GW (G0W0 from r²SCAN) predicts that Mg16GeC7 (Fm-3m) (start: r²SCAN) has a calculated band gap E_g of 0.74 eV. HSEsol gives Sr8Ca15VSb16 (Cm) a calculated band gap E_g of 1.43 eV. hybrid DFT (HSE06) gives K3Tb(PO4)2 (P2_1/m) (remark: 4f levels left out) a calculated band gap E_g of 6.98 eV. DD-r²SCANH with spin-orbit coupling gives Ba2Sb2O7 (P-1) a calculated band gap E_g of 4.79 eV. hybrid DFT (HSE06) predicts that cobalt manganite (I4_1/amd) has a calculated band gap E_g of 1.74 eV. hybrid DFT (HSE06) predicts that CaSc2O (R-3m) has a calculated band gap E_g of 0.00 eV. hybrid DFT (HSE06) predicts that InSbSe (C2/m) has a calculated band gap E_g of 1.42 eV. hybrid DFT (HSE06) gives NaCa2Cl5 (Cmcm) a calculated band gap E_g of 6.63 eV. hybrid DFT (HSE06) gives potassium metazirconate (Pnma) a calculated band gap E_g of 5.22 eV. r²SCAN+rVV10 predicts that LiSbSe2 (I4_1/amd) has a calculated band gap E_g of 0.00 eV. r²SCAN+U predicts that Sr7PbW16O48 (C2/m) has a calculated band gap E_g of 1.92 eV. DFT-PBEsol gives TiNbFe4 (P-3m1) a calculated band gap E_g of 0.00 eV. hybrid DFT (HSE06) gives CaGeF6 (R-3) a calculated band gap E_g of 9.01 eV. DD-RSH-CAM with spin-orbit coupling gives In2TeS4 (I4/m) a calculated band gap E_g of 2.60 eV. hybrid DFT (HSE06) predicts that Li3BiBr6 (C2/m) has a calculated band gap E_g of 3.93 eV. hybrid DFT (HSE06) predicts that SnSbTe3 (R-3) has a calculated band gap E_g of 0.29 eV.